Computed values

At the r²SCAN+rVV10 level, ordered MoSe1.75Te0.25 [Pm, monoclinic] (biaxial ε_∥ = +4.5%, (001) plane) shows an electron effective mass of 0.64 m_e.
At the r²SCAN+D3(BJ) level, ZrGeO4 [Cmmm, orthorhombic] shows an electron effective mass of 0.41 m_e.
At the r²SCAN+rVV10 level, ordered Ba0.5Ca0.5TiO3 [P4mm, tetragonal] shows an electron effective mass of 0.66 m_e.
At the r2SCAN meta-GGA level, ordered Mg2Sn0.5Si0.5O4 [P3m1, trigonal] (constrained to the Mg4GeSiO8 lattice) shows an electron effective mass of 0.47 m_e.
At the DFT (PBE) level, ordered Ge0.25Si0.75O2 [C2, monoclinic] shows an electron effective mass of 0.62 m_e.
At the DFT-LDA level, ordered Ga0.2Al0.8P0.8As0.2 [R3m, rhombohedral] shows an electron effective mass of 0.33 m_e.
At the PBEsol+D3(BJ) level, Li2CdSiS4 [I-4, tetragonal] shows an electron effective mass of 0.40 m_e.
According to DFT (PBE), ordered HfGe0.5Si0.5O4 [I-4m2, tetragonal] (under +3% shear between [110] and [001]) has an electron effective mass of 0.61 m_e.